DFT results

Compound & Symmetry & Case & Method & Remark & Result \\
\hline
orthorhombic SiS$_2$ & - & Si-site B (B$_\text{Si}$) & r2SCAN+rVV10 with HSE06 band edges & further charges may be stable & unpaired electrons (charge 0) 1; unpaired electrons (charge -1) 0.00 \\
rutile TiO2 & P42/mnm & Nb on Ti's site next to a vacancy of O & HSE06 & sensitive to the host's soft mode & metastable transition level above valence band (+2/+1) 3.13 eV; metastable transition level below conduction band (+2/+1) 0.26 eV; metastable transition level above valence band (+1/0) 3.14 eV; metastable transition level below conduction band (+1/0) 0.24 eV \\